Relaxed structures from a DFT study of N on O's site next to a vacancy of O in HfO2 (P21/c)

They can include metastable forms and reference structures, such as a clean host or a free molecule. Learned potentials proposed many of the starting structures, and made any amorphous part.

A periodic cell (Hf48NO94, charge -1), relaxed in HSE06:
143
Lattice="-4.2489 10.3633 -5.2169 4.2489 10.3633 5.2169 11.0918 -5.1816 -5.2374" pbc="T T T"
Hf 7.718 5.393 -8.944
O 6.163 6.516 -7.958
O 6.658 3.843 -7.764
O 6.647 9.025 -7.73
O 8.478 0.864 -7.033
O 8.463 6.041 -7.037
O 3.367 6.055 -7.032
O 8.48 11.232 -7.041
Hf 5.081 4.965 -6.761
Hf 5.089 10.15 -6.757
Hf 7.301 2.372 -6.322
Hf 2.189 7.56 -6.309
Hf 7.306 7.557 -6.321
O 9.03 -1.728 -6.039
O 3.904 3.464 -6.032
O 9.015 3.457 -6.044
O -1.195 8.647 -6.016
O 3.91 8.646 -6.033
O 9.021 8.64 -6.04
O 10.844 6.446 -5.358
O 10.844 11.648 -5.351
O 10.884 -3.979 -5.341
O 5.735 1.257 -5.343
O 10.851 1.254 -5.348
O 0.624 6.438 -5.335
O 5.734 6.439 -5.347
O 0.628 11.62 -5.337
O 5.731 11.622 -5.345
O 6.216 3.925 -5.133
O 1.114 9.107 -5.109
O 6.22 9.111 -5.122
O 8.046 1.718 -4.434
O 2.935 6.905 -4.425
O 8.04 6.906 -4.428
O -2.176 12.084 -4.416
O 2.936 12.08 -4.426
O 8.044 12.078 -4.441
Hf 9.763 -2.377 -4.151
Hf 9.765 2.806 -4.15
Hf 9.763 7.992 -4.153
Hf 9.781 13.19 -4.153
Hf 4.631 2.799 -4.145
Hf -0.471 7.99 -4.135
Hf 4.653 7.992 -4.146
Hf -0.464 13.168 -4.135
Hf 4.655 13.167 -4.14
Hf 6.87 0.216 -3.708
Hf 11.994 0.22 -3.715
Hf 1.755 5.403 -3.695
Hf 6.867 5.394 -3.711
Hf 11.98 5.405 -3.709
Hf 1.757 10.577 -3.7
Hf 6.875 10.586 -3.709
Hf 11.99 10.596 -3.718
Hf 6.869 15.759 -3.705
O 8.592 -0.874 -3.43
O 3.477 4.32 -3.419
O 8.581 4.307 -3.432
O -1.646 9.497 -3.42
O 3.474 9.49 -3.418
O 8.59 9.495 -3.428
O 3.48 14.669 -3.423
O 8.582 14.674 -3.418
O 5.315 1.338 -2.732
O 10.421 1.332 -2.739
O 0.194 6.522 -2.719
O 5.304 6.519 -2.737
O 10.389 6.519 -2.742
O 0.186 11.691 -2.727
O 5.307 11.697 -2.728
O 10.424 11.695 -2.732
O 5.308 16.883 -2.731
O 5.795 -1.333 -2.504
O 5.784 3.849 -2.508
O 10.884 3.846 -2.51
O 0.682 3.87 -2.493
O 0.669 9.033 -2.497
O 5.787 9.028 -2.517
O 10.9 9.026 -2.516
O 0.675 14.196 -2.502
O 5.785 14.21 -2.501
O 2.531 0.9 -1.811
O 7.62 0.872 -1.822
O 7.607 6.045 -1.822
O 2.51 6.066 -1.813
O 12.705 6.067 -1.843
O 2.502 11.239 -1.817
O 7.617 11.234 -1.82
O 2.506 16.415 -1.826
Hf 4.217 -0.216 -1.532
Hf -0.89 4.968 -1.523
Hf 4.222 4.972 -1.528
Hf 9.329 4.967 -1.539
Hf -0.903 10.147 -1.529
Hf 4.22 10.144 -1.527
Hf 9.336 10.147 -1.54
Hf -0.885 15.337 -1.525
Hf 4.214 15.33 -1.533
Hf 1.332 2.372 -1.091
Hf 6.44 2.376 -1.096
Hf 11.565 2.377 -1.096
Hf 11.555 7.55 -1.11
Hf 1.34 7.566 -1.071
Hf 6.437 7.559 -1.098
Hf 1.327 12.737 -1.09
Hf 6.437 12.726 -1.075
Hf 1.311 17.945 -1.127
O 3.043 3.476 -0.802
O 8.156 3.461 -0.814
O 13.269 3.47 -0.804
O 8.165 8.637 -0.822
O 3.04 8.661 -0.794
O 3.042 13.827 -0.811
O 4.884 6.437 -0.122
O 9.988 6.436 -0.127
O 4.857 11.612 -0.11
O 0.239 3.917 0.115
O 5.357 3.921 0.104
O 10.465 3.925 0.103
O 0.22 9.11 0.109
O 5.365 9.103 0.074
O 10.467 9.112 0.1
O 0.238 14.305 0.109
O 5.35 14.291 0.111
O 2.069 6.898 0.808
O 7.191 6.899 0.786
O 12.297 6.899 0.786
O 2.063 12.092 0.796
O 7.174 12.091 0.798
O 2.067 17.276 0.819
Hf 3.816 8.015 1.129
Hf 8.9 7.993 1.072
Hf 3.789 13.173 1.086
Hf 6.01 5.397 1.511
Hf 5.963 10.526 1.564
O 2.605 4.298 1.813
O 2.547 9.47 1.792
O 7.744 9.504 1.792
O 2.613 14.679 1.806
O 4.426 6.456 2.479
O 4.435 11.747 2.505
N 4.91 9.035 2.745
Hf 3.375 10.119 3.684

A periodic cell (Hf48NO94, charge -2, net moment 1 μB), relaxed in HSE06:
143
Lattice="-4.2489 10.3633 -5.2169 4.2489 10.3633 5.2169 11.0918 -5.1816 -5.2374" pbc="T T T"
Hf 7.722 5.362 -9.026
O 6.166 6.492 -8.011
O 6.63 3.837 -7.697
O 6.655 9.018 -7.73
O 8.485 0.878 -7.046
O 8.484 6.05 -7.023
O 3.365 6.06 -7.039
O 8.476 11.229 -7.046
Hf 5.088 4.96 -6.766
Hf 5.087 10.148 -6.763
Hf 7.301 2.372 -6.327
Hf 7.32 7.538 -6.344
Hf 2.188 7.555 -6.311
O 8.998 -1.695 -6.032
O 3.902 3.473 -6.023
O 9.024 3.46 -6.043
O -1.18 8.626 -6.041
O 3.909 8.641 -6.038
O 9.023 8.641 -6.036
O 10.846 1.27 -5.357
O 5.742 6.442 -5.365
O 5.736 1.26 -5.349
O 0.632 6.429 -5.337
O 10.855 6.436 -5.348
O 0.624 11.612 -5.335
O 5.715 11.62 -5.345
O 10.84 11.571 -5.337
O 6.21 3.928 -5.105
O 1.12 9.102 -5.109
O 6.218 9.109 -5.124
O 8.037 12.059 -4.453
O 8.041 1.734 -4.428
O 2.939 6.895 -4.424
O 8.04 6.905 -4.427
O -2.203 12.109 -4.388
O 2.93 12.084 -4.419
Hf 9.785 -2.394 -4.16
Hf 9.768 2.811 -4.155
Hf 4.655 7.989 -4.151
Hf -0.484 13.177 -4.151
Hf 9.785 13.203 -4.17
Hf 4.65 2.807 -4.139
Hf -0.462 7.989 -4.143
Hf 9.769 7.979 -4.149
Hf 4.649 13.169 -4.145
Hf 6.881 0.214 -3.71
Hf 11.982 0.221 -3.72
Hf 1.751 5.385 -3.691
Hf 6.866 5.4 -3.708
Hf 12.02 5.39 -3.689
Hf 1.752 10.577 -3.7
Hf 6.876 10.583 -3.721
Hf 11.982 10.582 -3.718
Hf 6.872 15.759 -3.705
O 8.603 -0.839 -3.437
O 3.473 4.307 -3.412
O 8.581 4.313 -3.429
O -1.599 9.506 -3.428
O 3.481 9.495 -3.426
O 8.589 9.487 -3.43
O 3.471 14.676 -3.426
O 8.555 14.659 -3.403
O 5.324 1.34 -2.738
O 10.416 1.333 -2.746
O 0.194 6.521 -2.726
O 5.307 6.52 -2.741
O 10.413 6.51 -2.739
O 0.199 11.701 -2.724
O 5.306 11.698 -2.733
O 10.425 11.688 -2.736
O 5.301 16.881 -2.734
O 5.797 -1.339 -2.514
O 5.781 3.85 -2.498
O 10.884 3.847 -2.518
O 0.654 3.851 -2.511
O 0.689 9.031 -2.497
O 5.785 9.025 -2.513
O 10.895 9.021 -2.517
O 0.667 14.214 -2.495
O 5.775 14.211 -2.507
O 2.564 0.891 -1.865
O 7.612 0.867 -1.809
O 7.613 6.049 -1.818
O 2.499 6.056 -1.81
O 12.733 6.065 -1.818
O 2.508 11.233 -1.813
O 7.616 11.237 -1.827
O 2.49 16.407 -1.808
Hf 4.214 -0.213 -1.546
Hf 4.2 4.942 -1.512
Hf -0.889 4.954 -1.523
Hf 9.333 4.965 -1.541
Hf 4.226 10.147 -1.534
Hf 9.336 10.149 -1.547
Hf -0.907 10.157 -1.533
Hf -0.893 15.33 -1.52
Hf 4.195 15.338 -1.533
Hf 6.433 2.375 -1.091
Hf 11.568 2.379 -1.097
Hf 11.565 7.547 -1.107
Hf 1.324 7.563 -1.089
Hf 6.433 7.554 -1.098
Hf 1.324 12.735 -1.085
Hf 6.44 12.743 -1.098
Hf 1.245 2.29 -1.028
Hf 1.275 17.987 -1.047
O 3.048 3.461 -0.79
O 8.153 3.459 -0.82
O 13.211 3.49 -0.824
O 3.049 8.645 -0.814
O 8.16 8.635 -0.829
O 3.046 13.819 -0.806
O 4.871 6.435 -0.118
O 9.985 6.437 -0.129
O 4.877 11.62 -0.118
O 5.369 3.926 0.116
O 10.45 3.929 0.101
O 0.239 3.956 0.115
O 0.244 9.108 0.116
O 5.362 9.109 0.085
O 10.463 9.114 0.096
O 0.247 14.266 0.116
O 5.356 14.284 0.105
N 0.205 19.453 0.097
O 2.068 6.906 0.798
O 7.183 6.904 0.789
O 12.299 6.9 0.787
O 2.076 12.079 0.797
O 7.194 12.084 0.768
O 2.087 17.249 0.804
Hf 3.79 8.004 1.086
Hf 8.906 7.988 1.065
Hf 3.794 13.173 1.096
Hf 6.001 5.412 1.537
Hf 6.017 10.585 1.525
O 2.609 4.321 1.807
O 2.627 9.489 1.803
O 7.746 9.498 1.768
O 2.596 14.661 1.809
O 4.421 6.533 2.503
O 4.429 11.7 2.497
O 4.966 9.04 2.667
Hf 3.445 10.175 3.755
